Calculated properties

According to PBEsol, BaTa2O6 [P-31m] has a volume of 15.4 Å³/atom.
At the HSE06 level, the (100) surface of Rh₃Ni [No. 139] (7.4-Å-thick slab) (remark: doubtful: it includes the strain energy of another functional's geometry) shows a surface energy of 2.32 J/m2.
According to HSE06, K₂Li₂ZrTe₄ [No. 21] has a theoretical widest gap near the Fermi level of 2.289 eV and a theoretical gap between filled and empty levels of 2.289 eV.
At the TASK level, the (110) surface of BeGeAs₂ [No. 122] (3.8-Å-thick slab) shows an ionization energy of 5.57 eV.
According to PBEsol, Al substituting for Ni in Ru2NiB2 [P4/mbm] (1 in 8) has a substitution energy of -0.14 eV.
At the r2SCAN level, Cd replacing Al (site 1 of 2) in Ga₃AlN₃As [No. 8] (1 of 4 replaced) shows a lattice constant a of 23.01 Å, a lattice constant b of 3.322 Å, a lattice constant c of 5.898 Å, a mean distance from the doped site to its 4 nearest neighbours of 2.241 Å and a change in volume per atom of 1.641 %.
At the LDA level, the (11-20) surface of InAl₃P₂Sb₂ [No. 160] (10.5-Å-thick slab) shows a theoretical smallest direct gap of 1.031 eV.
At the MACE-MPA-0 (machine-learned potential) level, Hf4N5 [I4/m] shows a shear modulus (Hill average) of 123.5 GPa, a Young's modulus (Hill average) of 307.2 GPa, an elastic constant C11 of 330.5 GPa, an elastic constant C12 of 53.92 GPa, an elastic constant C13 of 174.9 GPa and an elastic constant C33 of 408.9 GPa.
According to HISS, H₃CdSI₃ [No. 1] (remark: doubtful) has a hole mass (harmonic mean over directions) of 0.888 m_e.
At the optPBE-vdW level, Ir at a substitutional site in epsilon-Fe (1 of 36 replaced) shows a density of states within about 0.4 eV of the Fermi level of 1.321 states/eV per atom and a largest spin moment on one atom of 0.140 μB.
According to r2SCAN, the (010) surface of Ca₂ScBiO₆ [No. 14] (11.5-Å-thick slab) has a surface energy of 1.34 J/m2.
At the PBEsol level, Zn substituting for Fe (site 2 of 2) in Fe4Pt5Ni [P4/mmm] (12.5% Zn) shows a lattice constant a of 2.703 Å, a lattice constant c of 18.31 Å, a mean distance from the doped site to its 12 nearest neighbours of 2.675 Å and a change in volume per atom of 0.594 %.
According to LDA, a neutral Se monovacancy (next to 1 Sn and 2 Ti) in a sheet of ZrTi₂Sn₂Se₁₀ (30-atom supercell) (remark: doubtful) has a work function of 5.37 eV.
According to r2SCAN, LaNi₂Ga [No. 194] has a density of states within about 0.2 eV of the Fermi level of 0.692 states/eV per atom.
According to PBEsol, perovskite KUO₃ has a lattice constant a of 4.285 Å. In the lab, it shows a = 4.29 Å (perovskite).
According to HSEsol, Pd12AgSn3 [P4/mmm] has a density of states within about 0.4 eV of the Fermi level of 0.454 states/eV per atom.
At the HSE06 level, Fe10CoPd [C2/m] shows a theoretical band gap of 0.00 eV.
According to PBEsol, the (10-10) surface of V₄In₂CN [No. 164] (7.8-Å-thick slab) has a density of states within about 0.2 eV of the Fermi level of 0.825 states/eV per atom, a spin polarisation near the Fermi level of 4.94 % and a largest spin moment on one atom of 0.770 μB.
According to PBEsol+DMFT, PtNi₃ [No. 194] has a largest lasting moment of a d shell in the paramagnet of 0.340 μB and a largest instantaneous moment of a d shell of 1.056 μB.
At the HSE06 level, Sr substituting for Ca in Ca2IrSn8 [P4/mmm] (1 in 8) shows a substitution energy of -0.09 eV.
At the HSE06 level, ZrAgZn₂ [No. 123] shows a density of states within about 0.4 eV of the Fermi level of 0.456 states/eV per atom.
According to PBEsol+D3(BJ), Sb substituting for Ge in GeSi7 [R-3m] (under +0.8% of biaxial strain in the (0001) plane ({111} on the underlying cubic axes), 1 in 4) (remark: doubtful: it includes the strain energy of another functional's geometry) has a substitution energy of 0.20 eV.
According to r2SCAN+D3(BJ)-ATM, Tl replacing Al (12-fold site) in Au₇Al₅ [No. 12] (1 of 15 replaced) has a density of states within about 0.4 eV of the Fermi level of 0.261 states/eV per atom.
According to OFR2, the (110) surface of NiCuAl₂ [No. 225] (10.3-Å-thick slab) (remark: doubtful: it includes the strain energy of another functional's geometry) has a surface energy of 1.43 J/m2.
According to r2SCAN, the (110) surface of HgSnBi₂ [No. 225] (8.1-Å-thick slab) has a surface energy of 0.22 J/m2.
At the HSE06 level, the (11-20) surface of Y2C electride [R-3m] (8.9 Å film) (remark: doubtful: it includes the strain energy of another functional's geometry) shows a surface energy of 1.42 J/m2.
At the optB88-vdW level, Ca2PF [Pmmn] shows a formation energy of -2.44 eV/atom.
At the r2SCAN level, Cl replacing B in PdNi₂B [No. 63] (1 of 6 replaced) shows a substitution energy of 2.87 eV.
At the SevenNet-l3i5 (machine-learned potential) level, Co4Pd [R-3m] shows a formation energy of 0.03 eV/atom.
At the r2SCAN+rVV10 level, Au substituting for Ir in IrCoCu2Al6 [P3m1] (1 in 4) shows a density of states within about 0.4 eV of the Fermi level of 0.231 states/eV per atom.
At the r2SCAN level, In replacing Sc (14-fold site) in Sc₃Se [No. 62] (1 of 24 replaced) shows a lattice constant a of 6.560 Å, a lattice constant b of 8.739 Å, a lattice constant c of 6.065 Å, a mean distance from the doped site to its 2 nearest neighbours of 2.969 Å and a change in volume per atom of -0.304 %.
At the r2SCAN level, the (10-10) surface of Hf6Sb2As [P-62m] (6.5 Å film) shows a surface energy of 1.43 J/m2.